DFT results

Q: What does ωB97M-V//r2SCAN+rVV10 give for tetrakis(dimethylamido)hafnium adsorbed on amorphous Si2N2O surface model with NH2, OH and NH groups at respective areal densities of 1.7, 3.4 and 3.4 nm⁻² (1.18 nm² of surface per supercell) (remark: not checked against measurements; crowded by its periodic images; one patch of a glass that a learned potential made; the adsorbed molecule has a nearly broken bond; the slab has a lower form)?
A: The molecular adsorption energy (negative if bound) is -1.70 eV.

Q: What does r2SCAN+rVV10 give for tetraisopropoxohafnium adsorbed on a full inhibitor layer of aniline (bound by aniline → C6H6N* + ½ H2; 1.9 per nm²) on clean Ru(0001) surface (1.57 nm² of surface per supercell) (remark: not checked against measurements)?
A: The molecular adsorption energy (negative if bound) is -2.11 eV.

Q: What does optB88-vdW//r2SCAN+rVV10 give for HfCl4 adsorbed on a full inhibitor layer of hexanethiol (bound by HexSH → C6H13S* + ½ H2; 6.1 per nm²), less one molecule per cell, on bare Cu(111) (1.48 nm² cell) (remark: not checked against measurements)?
A: The molecular adsorption energy (negative if bound) is -0.65 eV.

Q: What does rev-vdW-DF2//r2SCAN+rVV10 give for MoCl5 adsorbed on a full inhibitor layer of ethanol (bound by EtOH + OH* → C2H5O* + H2O; 5.9 per nm²), less one molecule per cell, on amorphous HfO2 with 6.7×10¹⁴ OH/cm² (1.19 nm² of surface per supercell) (remark: not checked against measurements; its electronic state is in doubt; one patch of a glass that a learned potential made; the adsorbed precursor has a lower state, perhaps behind a barrier)?
A: The molecular adsorption energy (negative if bound) is -0.62 eV.

Task: estimate the optB88-vdW//r2SCAN+rVV10 result for (1,3-cyclohexadiene)(p-cymene)ruthenium adsorbed on AlN(0001) with every outermost Al atom capped, 75% by NH2 and 25% by NH3 (1.00 nm² of surface per supercell) (remark: not checked against measurements; crowded by its periodic images; the polar slab has an unscreened field).
Answer: molecular adsorption energy (negative if bound) -1.13 eV

Task: estimate the r2SCAN+rVV10 result for tetrakis(dimethylamido)hafnium adsorbed on a full inhibitor layer of acetic acid (bound by AcOH + NH2* → C2H3O2* + NH3; 4.3 per nm²), less one molecule per cell, on amorphous Si3N4 with 4.3 NH2 and 4.3 NH per nm² (1.16 nm² cell) (remark: not checked against measurements; one patch of a glass that a learned potential made; the slab has a lower form).
Answer: molecular adsorption energy (negative if bound) -1.15 eV

Q: What does rev-vdW-DF2//r2SCAN+rVV10 give for tricarbonyl(2,3-dimethylbutadiene)ruthenium adsorbed on a full inhibitor layer of butanethiol (bound by BuSH → C4H9S* + ½ H2; 5.6 per nm²), less one molecule per cell, on clean (100) surface of TiN (1.78 nm² of surface per supercell) (remark: not checked against measurements; its electronic state is in doubt; the reference layer relaxed to a lower form)?
A: The molecular adsorption energy (negative if bound) is -0.39 eV.

Task: estimate the HSE06-D3(BJ)//r2SCAN+rVV10 result for (tert-butyl)phosphine adsorbed on hydrogen-terminated silicon (110) surface with one H atom on each topmost Si (1.25 nm² of surface per supercell) (remark: not checked against measurements).
Answer: molecular adsorption energy (negative if bound) -0.39 eV

Task: estimate the r2SCAN+rVV10 result for TiCl4 adsorbed on a full inhibitor layer of aniline (bound by aniline + OH* → C6H6N* + H2O; 2.7 per nm²), less one molecule per cell, on amorphous TiO2 with 4.1×10¹⁴ OH/cm² (1.46 nm² of surface per supercell) (remark: not checked against measurements; one patch of a glass that a learned potential made).
Answer: molecular adsorption energy (negative if bound) -1.94 eV

Task: estimate the r2SCAN+rVV10 result for dichlorobis(cyclopentadienyl)hafnium adsorbed on a full inhibitor layer of bis(dimethylamino)dimethylsilane (bound by SiMe2(NMe2)2 → SiC4H12N* + C2H6N*; 1.3 per nm²), less one molecule per cell, on clean W(110) surface (1.48 nm² of surface per supercell) (remark: not checked against measurements).
Answer: molecular adsorption energy (negative if bound) -2.02 eV

Task: estimate the r2SCAN+rVV10 result for tris(acetylacetonato)iridium adsorbed on a full inhibitor layer of (dimethylamino)trimethylsilane (bound by SiMe3(NMe2) + H* → SiC3H9* + C2H7N; 2.8 per nm²), less one molecule per cell, on amorphous SiO2 with 4.1×10¹⁴ OH/cm² (1.45 nm² of surface per supercell) (remark: not checked against measurements; one patch of a glass that a learned potential made; the slab has a lower form).
Answer: molecular adsorption energy (negative if bound) -0.80 eV

Task: estimate the HSE06-D3(BJ)//r2SCAN+rVV10 result for (ethylcyclopentadienyl)(pyrrolyl)ruthenium adsorbed on Cu2O(100) with bridging OH at an areal density of 5.6/nm², standing in for copper's native oxide (1.43 nm² of surface per supercell) (remark: not checked against measurements).
Answer: molecular adsorption energy (negative if bound) -1.28 eV

Task: estimate the rev-vdW-DF2//r2SCAN+rVV10 result for tetrakis(dimethylamido)hafnium adsorbed on a full inhibitor layer of aniline (bound by aniline → C6H6N* + ½ H2; 2.6 per nm²), less one molecule per cell, on clean Mo(110) surface (1.54 nm² of surface per supercell) (remark: not checked against measurements).
Answer: molecular adsorption energy (negative if bound) -0.87 eV

Task: estimate the optB88-vdW//r2SCAN+rVV10 result for W(CO)6 adsorbed on a full inhibitor layer of (dimethylamino)trimethylsilane (bound by SiMe3(NMe2) + H* → SiC3H9* + C2H7N; 2.7 per nm²), less one molecule per cell, on amorphous Al2O3 with 7.2×10¹⁴ OH/cm² (1.11 nm² of surface per supercell) (remark: not checked against measurements; one patch of a glass that a learned potential made; the slab has a lower form).
Answer: molecular adsorption energy (negative if bound) -0.86 eV

Q: What does optB88-vdW//r2SCAN+rVV10 give for tetrakis(dimethylamido)hafnium adsorbed on bare WC(0001), ending in W (0.88 nm² cell) (remark: not checked against measurements)?
A: The molecular adsorption energy (negative if bound) is -3.60 eV.